Simulation summary

Q: What does HSE06 ΔSCF on r²SCAN geometries give for a substitutional Cl impurity at the O site next to a substitutional N impurity at the O site in cuprite dicopper oxide (charge 0, atom: Cl with 4 Cu at 2.14 to 2.80 Å, part of the defect) (remark: such values missed their lab check, which had only other elements)?
A: The Cl 2p core-level shift with respect to Cl_O in the +1 charge state is -1.52 eV.

Q: What does r²SCAN ΔSCF give for a substitutional C impurity at the Al site next to a substitutional Cl impurity at the O site in sapphire (aluminium oxide) (charge 0, atom: Cl with 1 C at 2.01 Å and 3 Al at 2.18 to 2.37 Å, part of the defect) (remark: such values missed their lab check, which had only other elements)?
A: The Cl 2p core-level shift with respect to Cl_O in the +1 charge state is -1.00 eV, the Cl 2p BE shift due to initial-state effects, relative to the Cl-on-O defect at q = +1 is -0.45 eV and the final-state relaxation contribution to the Cl 2p BE shift (reference: Cl on the O sublattice at charge +1) is -0.55 eV.